Computed values

formula  space group  method  min(donor d weight at VB edge, acceptor d weight at CB edge) [%]
RbAg2VS4  Ama2  r2SCAN+rVV10  24
MnTiO3-I  -  r2SCAN+U  49
FeMoO3  P-1  r2SCAN+U  65
Fe2 Mo3 O8  Cm  r2SCAN+U  63
Mn1 Mo1 O4  I41/a  r2SCAN+U  40
CoWO4·H2O  P-1  r2SCAN+U  10
Y2MnTiO6  P21/c  r2SCAN+U  52
Fe1 Li3 Nb1 O5  C2/c  r2SCAN+U  68
Mn1 Nb1 O6 Sb1  P312  r2SCAN+U  51
Ag2 K1 S4 V1  Pma2  r2SCAN+rVV10  26
K2 Mn1 O7 V2  R-3m  r2SCAN+U  57
FeNb2O6  C2/m  r2SCAN+U  71
MnAl2TiO6  R3  r2SCAN+U  51
BiMnVO5  P-1  r2SCAN+U  50